1. low-density non-crystalline InGaZnO₄ (mass density 4.75 g/cm³), O atom (bonded to 3 In and 1 Ga; 3.98 Å from the defect) at an O vacancy (charge +2; the missing O was bonded to 3 In and 1 Ga; nearest metals In at 2.0 Å, In at 2.2 Å, Ga at 2.4 Å, In at 2.8 Å and Zn at 3.6 Å): DFT (r2SCAN) (remark: not checked against measurements; a learned potential made the glass; includes a lasting rearrangement of the glass; without the cell's charged background, about 0.2 eV higher per unit of positive charge; with the core hole its sign may differ) O 1s binding energy shift without final-state effects, relative to the O average in the defect-free film 0.31 eV, initial-state oxygen 1s core-electron binding energy minus that of the same atom without the defect 0.61 eV
2. bare Cu(111), surface Cu atom (bonded to 9 Cu, and to C and Ni of the adsorbate; 0.1 Å above the adsorbate-free surface's top heavy atom; one of 3 alike) beside intact adsorbed Ni(CO)4, coverage 1.14 per nm²: r2SCAN ΔSCF on r2SCAN+rVV10 geometries (remark: its lab check passed, but had no case like this) Cu 2p3/2 core-level binding energy relative to E_F (calibrated against one experimental peak) 933.33 eV, Cu 2p3/2 binding energy shift relative to the substrate peak 0.53 eV, Cu 2p3/2 CLS in the initial-state approximation, relative to the substrate peak 0.74 eV, final-state contribution to the Cu 2p3/2 core-level shift relative to the substrate peak -0.21 eV
3. the gas-phase dissociation AsH(NEt2)2⁺ → AsH(NEt2) + NEt2⁺ (rearranged): ωB97M-V//ωB97X-D3(BJ) (remark: not checked against measurements) dissociation energy (T = 0 K) 0.18 eV
4. single strontium adatom on suspended monolayer HfS₂ (1T polytype) without defects, at the saddle point for penetration through the sheet: r2SCAN+rVV10 magnitude of z relative to the sheet midplane 0.07 Å, Bader charge of Sr 1.34 e, Hirshfeld spin population of Sr, N↑ − N↓ 0.00 μB, total magnetisation 0.0 μB, shortest strontium–sulfur distance 2.76 Å, shortest strontium–hafnium distance 2.88 Å
5. H diffusion along the coincidence interface of Ru(0001) with two sheets of graphene, matched at 13:16 surface cells, rotated by 13.9°, graphene strained by -1% and -1%: RPBE+D4 (remark: the same calculation in r2SCAN missed its lab check; an idealized interface; its electronic state is unsure; its dispersion energy is unsure) E_seg relative to the most stable bulk Ru site (negative = bound) -0.32 eV
6. β-silicon nitride, substitutional carbon on the silicon site next to substitutional hafnium on the silicon site, ground-state configuration in each charge state: DFT (r2SCAN) (remark: not checked against measurements) V_rel (q = +1, E_F = VBM) 6.7 Å3, trace of the relaxation volume tensor for q = +1, E_F at the CBM 9.0 Å3
7. clean InAs(110), reaction Sb(CH3)3(g) → Sb(CH3)2* + CH3* (dissociative adsorption; Sb(CH3)2 goes to the As atom and CH3 to the In atom) at two bonded surface atoms (bare In and bare As), 1.57 nm² cell: r2SCAN+rVV10 ZPE(TS) − ZPE(adsorbed state) -0.06 eV, ZPE correction to the apparent activation barrier, measured from the separated reactants -0.01 eV, zero-point vibrational energy (ZPVE) correction to the adsorption energy of the reactant before it reacts 0.05 eV, ΔE_ZPE of the product state, referenced to the separated reactants 0.01 eV
8. amorphous Ga2O3, Ga atom (bonded to 5 O; 3.91 Å from the defect) (the lower in shift of 2 such) at an O vacancy holding one H (charge +1; as H on metal; the missing O was bonded to 3 Ga; nearest metals Ga at 1.7 Å, Ga at 1.9 Å, Ga at 2.8 Å, Ga at 2.9 Å and Ga at 3.2 Å): DFT (r2SCAN) (remark: not checked against measurements; a learned potential made the glass; without the cell's charged background, about 0.2 eV higher per unit of positive charge; with the core hole its sign may differ) Ga 1s binding energy shift without final-state effects, relative to the Ga average in the defect-free film -0.08 eV, initial-state gallium 1s core-electron binding energy minus that of the same atom without the defect 0.01 eV